DFT results

We ran MACE-MPA-0 (machine-learned potential) on the Ni-Ru-Al compound NiRu6Al (P4/mmm) and found that its bulk modulus is 264 GPa.

Experimentally, unstrained MgGeO3 (perovskite, Pnma) has a bulk modulus of 229 GPa. We ran SG4 on MgGeO3 (Pnma) (on the lattice of MgSiO3) and found that its bulk modulus is 331 GPa.

When VPt2Al4 (R-3m) is calculated with PBEsol (remark: not the ground state), the bulk modulus is 158 GPa.

We ran MACE-MPA-0 (machine-learned potential) on VPdCoNi (Pmmm) and found that its bulk modulus is 205 GPa.

When the Mn-Ni-Cu compound MnNi8Cu2 (C2/m) is calculated with PET-OMat-S (machine-learned potential), the bulk modulus is 170 GPa.

We ran PET-OMat-S (machine-learned potential) on scandium indium nitride (Sc6In2N) (Fm-3m) and found that its bulk modulus is 76 GPa.

When lead aluminum niobium oxide (Pb2AlNbO6) (Fm-3m) is calculated with PBEsol, the bulk modulus is 186 GPa.

When the Ce-Li-Au compound CeLi2Au3 (P4/mmm) is calculated with SevenNet-l3i5 (machine-learned potential), the bulk modulus is 60 GPa.

We ran PBEsol on LuAsO3 (R3m) and found that its bulk modulus is 80 GPa.

When LaMg2Si2 (P-3m1) is calculated with BEEF-vdW, the bulk modulus is 56 GPa.

When manganese metagermanate (R32) is calculated with SevenNet-l3i5 (machine-learned potential) (remark: not the ground state), the bulk modulus is 173 GPa.

When the Hf-Nb-Mn-Fe compound HfNbMnFe (F-43m) is calculated with PBEsol, the bulk modulus is 213 GPa.

When rubidium zinc bromide (RbZn2Br5) (C2) is calculated with PET-MAD-S 1.6 (machine-learned potential), the bulk modulus is 10 GPa.

When cobalt gallium selenide (Co2Ga2Se5) (P-3m1) is calculated with r²SCAN+rVV10, the bulk modulus is 46 GPa.

When yttrium tin tungsten sulfide (Y4SnWS2) (P2/m) is calculated with PBEsol (remark: doubtful: it relaxed to a cell whose proportions differ from the given one's by over 8%), the bulk modulus is 85 GPa.

When the V-Cu compound V5Cu (P4/mmm) is calculated with SevenNet-l3i5 (machine-learned potential), the bulk modulus is 149 GPa.

Measurements on PuS (Fm-3m) find a bulk modulus of 119 GPa. When plutonium monosulfide (P6_3/mmc) (initialized in the NiAs-type phase) is calculated with SevenNet-0 (machine-learned potential) (remark: doubtful: it relaxed to a cell whose proportions differ from the given one's by over 8%), the bulk modulus is 62 GPa.

We ran r²SCAN+D3(BJ) on Ge3SSe5 (P31m) and found that its bulk modulus is 38 GPa.

When strontium nickel oxide (SrNi2O6) (P-31m) (constrained to the SrPt2O6 lattice) is calculated with PBEsol, the bulk modulus is 46 GPa.

We ran MACE-MPA-0 (machine-learned potential) on barium calcium oxide (BaCaO2) (P4/mmm) and found that its bulk modulus is 81 GPa.

We ran SevenNet-l3i5 (machine-learned potential) on manganese germanide (Mn5Ge3) (I4/mcm) and found that its bulk modulus is 58 GPa.

We ran PBEsol on RePd2Co (I4/mmm) and found that its bulk modulus is 282 GPa.

We ran PET-OMat-S (machine-learned potential) on the Ta-Zn-Pd compound TaZnPd6 (P-6m2) and found that its bulk modulus is 181 GPa.

We ran r2SCAN on Nb4Fe2NiPtSn4 (I-4) and found that its bulk modulus is 167 GPa.